[harmonic transition-state theory on rev-vdW-DF2] the reaction Hf(CH3O)(MeCp)2N* + H* → Hf(MeCp)2N* + CH3OH* on Hf/N-terminated HfN(100) (remark: this method missed its lab check on barriers; a much lower path may exist): log10(k_f/s⁻¹) at 200 °C, per site at unit coverages = -15.6, log10(k_f/s⁻¹) at 300 °C, per site at unit coverages = -10.6, log10(k_f/s⁻¹) at 400 °C, per site at unit coverages = -7.1
[harmonic transition-state theory on optB88-vdW//rev-vdW-DF2] splitting of adsorbed SiHF3 into adsorbed SiF3 and one hydrogen adatom on the silicon-terminated (210) face of HfSi (axis lengths b < c < a) (remark: the same calculation in rev-vdW-DF2 missed its lab check on barriers): log₁₀ of the forward rate constant k_f (s⁻¹) at 200 °C = 12.4, log₁₀ of the forward rate constant k_f (s⁻¹) at 300 °C = 12.6, log₁₀ of the forward rate constant k_f (s⁻¹) at 400 °C = 12.7, log10 of the reverse rate constant in s⁻¹ at 300 °C, per site at unit coverages = 11.3, reactive sticking coefficient at 300 °C (log10) = 0.0
[harmonic transition-state theory on RPBE//rev-vdW-DF2] the reaction MoCp(NO)* → Mo(Cp)* + NO* on Mo(111) (remark: only an estimate, as no saddle converged): log₁₀ of the forward rate constant k_f (s⁻¹) at 200 °C = 8.9, log₁₀ of the forward rate constant k_f (s⁻¹) at 300 °C = 9.4, log₁₀ of the forward rate constant k_f (s⁻¹) at 400 °C = 9.8
[harmonic transition-state theory on RPBE//rev-vdW-DF2] SiH3N(CH3)2* → SiH2N(CH3)2* + H* on tetragonal MoSi2(112), Si-terminated, 4.0 N(CH3)2 nm⁻² precoverage, slab cell with a surface area of 1.24 nm² (remark: the surface itself rearranges; may be too fast, as any rise to the separated fragments isn't counted; the reactant is unbound in this method, so this means little): log₁₀ of the forward rate constant k_f (s⁻¹) at 200 °C = -12.6, log₁₀ of the forward rate constant k_f (s⁻¹) at 300 °C = -8.5, log₁₀ of the forward rate constant k_f (s⁻¹) at 400 °C = -5.6
[harmonic transition-state theory on RPBE//rev-vdW-DF2] reaction tmm* → CH2CCH2* + CH2* on Al-terminated NiAl(100), tmm: trimethylenemethane: log₁₀ of the forward rate constant k_f (s⁻¹) at 200 °C = -8.2, log₁₀ of the forward rate constant k_f (s⁻¹) at 300 °C = -4.4, log₁₀ of the forward rate constant k_f (s⁻¹) at 400 °C = -1.7, log10 of the reverse rate constant in s⁻¹ at 300 °C, per site at unit coverages = -3.9
[harmonic transition-state theory on rev-vdW-DF2] splitting of surface-bound HI into hydrogen and iodine adatoms on the (0001) face of ruthenium already carrying 2.9 CH2CHCH2 per square nanometer, slab cell with a surface area of 1.02 nm² (remark: this method missed its lab check on clean surfaces' barriers): log₁₀ of the forward rate constant k_f (s⁻¹) at 200 °C = 11.0, log₁₀ of the forward rate constant k_f (s⁻¹) at 300 °C = 11.3, log₁₀ of the forward rate constant k_f (s⁻¹) at 400 °C = 11.5, log10 of the reverse rate constant in s⁻¹ at 300 °C, per site at unit coverages = -8.3
[harmonic transition-state theory on rev-vdW-DF2] the reaction Al(N(CH3)2)2(Cp)* → Al(N(CH3)2)2* + (Cp)* on Al/Rh-terminated RhAl(110) (remark: this method missed its lab check on barriers; an adsorbate's ring lies on the surface, and has nearly left its metal; an earlier saddle may be higher): log₁₀ of the forward rate constant k_f (s⁻¹) at 200 °C = 13.0, log₁₀ of the forward rate constant k_f (s⁻¹) at 300 °C = 13.1, log₁₀ of the forward rate constant k_f (s⁻¹) at 400 °C = 13.1
[harmonic transition-state theory on rev-vdW-DF2] elementary step NH3* + Cl* ⟶ NH2* + HCl* on Cl-precovered Ir(111) at 7.8 Cl per nm², slab cell with a surface area of 1.03 nm² (remark: this method missed its lab check on clean surfaces' barriers; the layer rearranges into a higher form than its reference, and a lower one may exist; the barrier may be too high, as the path starts above the reactants' lowest state; the search may have missed a lower arrangement of the layer): log10(k_f/s⁻¹) at 200 °C, per site at unit coverages = -2.1, log10(k_f/s⁻¹) at 300 °C, per site at unit coverages = 1.0, log10(k_f/s⁻¹) at 400 °C, per site at unit coverages = 3.2, log10 of the reverse rate constant in s⁻¹ at 300 °C, per site at unit coverages = 11.4